Computed values

Within RPBE//r2SCAN+rVV10, the reaction Al(HCOO)* + 2 F* → Al vacancy + AlF2(HCOO)(g) at a top Al atom (originally bonded to 2 O and 2 F) on a-Al<sub>2</sub>O<sub>3</sub> with an areal fluorine density of 7.2×10¹⁴ cm⁻² (A = 1.11 nm² per surface cell) (remark: not checked against measurements; one patch of a glass that a learned potential made; the surface is metastable, as it has a lower form) is found to have an E<sub>des</sub>(etch product) of 1.67 eV. The reaction Hf(HCOO)3* + F* → Hf vacancy + HfF(HCOO)3(g) at a top Hf atom (originally bonded to 5 F and 1 O) on a-HfO<sub>2</sub> with an areal fluorine density of 6.7×10¹⁴ cm⁻² (A = 1.19 nm² per surface cell) was studied in r2SCAN+rVV10 (remark: not checked against measurements; a state may be metastable; one patch of a glass that a learned potential made; the surface is metastable, as it has a lower form), where its E<sub>des</sub>(etch product) equals 5.44 eV.